Calculated properties

r2SCAN, from the elastic constants gives AlTiTaO$_{6}$ (aluminum titanium tantalum oxide) (space group P321, no. 150) a polycrystalline longitudinal sound velocity of 7.96 km/s, a shear-wave speed in the polycrystal of 4.40 km/s and a Θ$_{D}$ (elastic) of 675 K. r2SCAN, from the elastic constants predicts that rubidium hexachloroplumbate (Rb$_{2}$PbCl$_{6}$) (space group Fm$\bar{3}$m, no. 225) has a polycrystalline longitudinal sound velocity of 2.56 km/s, a shear-wave speed in the polycrystal of 1.42 km/s and a Θ$_{D}$ (elastic) of 150 K. r2SCAN+rVV10, from the elastic constants predicts that Zn2SnSiN4 (space group Pc) has a polycrystalline longitudinal sound velocity of 7.17 km/s, a shear-wave speed in the polycrystal of 3.94 km/s and a Θ$_{D}$ (elastic) of 574 K. r2SCAN, from the elastic constants predicts that intermetallic U$_{4}$Co$_{4}$GaAl (space group P4/m, no. 83) has a polycrystalline longitudinal sound velocity of 3.53 km/s, a shear-wave speed in the polycrystal of 1.63 km/s and a Θ$_{D}$ (elastic) of 209 K. rev-vdW-DF2, from the elastic constants predicts that ScSn2SbS6 (space group P1) has a polycrystalline longitudinal sound velocity of 3.71 km/s, a shear-wave speed in the polycrystal of 2.09 km/s and a Θ$_{D}$ (elastic) of 237 K. r2SCAN, from the elastic constants gives BeMg$_{2}$N$_{6}$Si$_{3}$ (space group P1, no. 1) a polycrystalline longitudinal sound velocity of 10.89 km/s, a shear-wave speed in the polycrystal of 6.42 km/s and a Θ$_{D}$ (elastic) of 990 K. r2SCAN, from the elastic constants gives La7Be3B39 (space group R3) a polycrystalline longitudinal sound velocity of 8.51 km/s, a shear-wave speed in the polycrystal of 5.20 km/s and a Θ$_{D}$ (elastic) of 759 K. r2SCAN, from the elastic constants predicts that BeScON (space group Pca21) has a polycrystalline longitudinal sound velocity of 9.87 km/s, a shear-wave speed in the polycrystal of 5.76 km/s and a Θ$_{D}$ (elastic) of 895 K.